Within r2SCAN, BaSr2WN4 in Pmn21 is found to have a V/N of 20.4 A^3/atom.
Within r2SCAN, Li₅AmO₅ in C2/m, no. 12 is found to have a V/N of 10.8 A^3/atom.
FeAuSb₆ in C2/m, no. 12 was studied in r²SCAN+rVV10, where its V/N equals 25.5 A^3/atom.
FeSc₄Br₅ in P4₂/nnm, no. 134 was studied in r²SCAN+rVV10, where its V/N equals 24.0 A^3/atom.
Within r2SCAN, FrIn(SeO₄)₂ in P3̄, no. 147 is found to have a V/N of 18.1 A^3/atom.
Within r²SCAN+rVV10, C₂₂H₁₈O₈Zn in C2, no. 5 is found to have a V/N of 9.9 A^3/atom.
Within r2SCAN, Tl₂Sb₂OF₁₀ in P2/c, no. 13 is found to have a V/N of 16.1 A^3/atom.
Within r2SCAN, Ti₃V₂Zn in P4/mmm, no. 123 is found to have a V/N of 15.9 A^3/atom.
RbCoOsP2 in I-4m2 was studied in r2SCAN, where its V/N equals 20.2 A^3/atom.
CaInGaBi in Pmmm, no. 47 was studied in r²SCAN+rVV10, where its V/N equals 25.6 A^3/atom.
AgAuTe₂Se₂ in P2/c, no. 13 was studied in r²SCAN+rVV10, where its V/N equals 25.8 A^3/atom.
Within r²SCAN+rVV10, Cs₄Pm₃TmS₈ in R3̄m, no. 166 is found to have a V/N of 29.7 A^3/atom.
TaPtB in Cmcm, no. 63 was studied in r2SCAN, where its V/N equals 12.6 A^3/atom.
Within r2SCAN, Ti₆SiC₄ in Cmcm, no. 63 is found to have a V/N of 11.8 A^3/atom.
Within r²SCAN+rVV10, K₃Ta₂BS₁₁ in Cc, no. 9 is found to have a V/N of 24.1 A^3/atom.
Cu15Si4-type Li₁₅Ge₄ was studied in r2SCAN, where its V/N equals 16.0 A^3/atom.
V₃IrPt₂ in P4/mmm, no. 123 was studied in r2SCAN, where its V/N equals 14.0 A^3/atom.
Sc₅Ni₄Pd in P4/mmm, no. 123 was studied in r2SCAN, where its V/N equals 16.0 A^3/atom.
Na2NbPN4 in I-4 was studied in r2SCAN, where its V/N equals 13.5 A^3/atom.
CrPd3H in Pm-3m was studied in r2SCAN, where its V/N equals 12.4 A^3/atom.
Within r2SCAN, AuScAs₂O₇ in C2, no. 5 is found to have a V/N of 13.3 A^3/atom.
Within r²SCAN+rVV10, C₈H₆O₂ in P2₁/c, no. 14 is found to have a V/N of 9.3 A^3/atom.
Hf₃Zr₃AlBi₂ in P6̄2m, no. 189 was studied in r2SCAN, where its V/N equals 22.6 A^3/atom.
Within r2SCAN, MgRhIrAl in F4̄3m, no. 216 is found to have a V/N of 13.8 A^3/atom.
Ba₅PdAu in C2/c, no. 15 was studied in r2SCAN, where its V/N equals 50.6 A^3/atom.
SrSn₂ in Fd3̄m, no. 227 was studied in r2SCAN, where its V/N equals 30.3 A^3/atom.
Ba₃MnThS₆ in R3̄c, no. 167 was studied in r²SCAN+rVV10, where its V/N equals 26.5 A^3/atom.
Within r²SCAN+rVV10, CsSnTaS₅ in P1̄, no. 2 is found to have a V/N of 27.5 A^3/atom.
RbLi₂As in Pmmn, no. 59 was studied in r²SCAN+rVV10, where its V/N equals 24.6 A^3/atom.
AgZnIn in P4/nmm, no. 129 was studied in r2SCAN, where its V/N equals 19.2 A^3/atom.
Within r²SCAN+rVV10, Ga₆GeTe₁₀ in C2, no. 5 is found to have a V/N of 31.2 A^3/atom.
PaOI in C2/m, no. 12 was studied in r²SCAN+rVV10, where its V/N equals 24.4 A^3/atom.